Calculations on In2GaP2As in I-4m2, #119 with PET-MAD-S 1.6 (machine-learned potential) yield a heat of formation of -0.39 eV atom⁻¹.
With DFT-PBEsol, we obtain for Al3P2N in Imm2, #44 a heat of formation of -0.73 eV atom⁻¹.
With PET-OMAD-S (machine-learned potential), we obtain for K4ZnP2 in R-3m, #166 a heat of formation of -0.38 eV atom⁻¹.
Calculations on vanadium diphosphide (VP2) in P6/mmm, #191 with PET-OMat-S (machine-learned potential) yield a lowest q = 0 optical phonon frequency ν_opt (minus sign if imaginary) of -226.6 cm-1.